Simulation summary

amorphous InGaZnO4 with 6.9 OH per nm², band of the bend of OH bonded to two Ga (one mode per cell) at the reacting site after the step O-GaMe2* + H2O → O-GaMe(OH)* + CH4 (earlier: GaMe3 binds at O-H and loses Me as CH4), 1.2 nm² cell by r2SCAN+rVV10 (remark: not checked against measurements; one small patch, and a learned potential made the glass; the product may have lower forms) => I$_{IR}$ per cell (E ⊥ surface) 33 km/mol